{"compound": "monoclinic Hg₃HfSe₂Br₆", "space_group": "P2₁/c, #14", "method": "DFT-PBEsol", "calculated bandgap energy [eV]": 2.1}